Simulation summary

rSCAN run on monoclinic PtNi3Co2Si6 (#6) (remark: doubtful: it includes the strain energy of another functional's geometry) finished: mixing energy relative to CoNi2Si3 and CoPt2Si3 in the P21/m structure = 13.43 meV/atom